First-principles data

According to DFT (r2SCAN), TmAcO<sub>3</sub> in Pnma has a formation energy per atom of -3.8 eV per atom. According to r2SCAN+U, BaCo2(AsO4)2 in R-3 has a formation energy per atom of -1.9 eV per atom. At the DFT (r2SCAN) level, Y6ZnGe2S14 in P3 shows a formation energy per atom of -1.8 eV per atom. At the DFT (r2SCAN) level, AuBi<sub>2</sub> in Pa-3 shows a formation energy per atom of 0.0 eV per atom.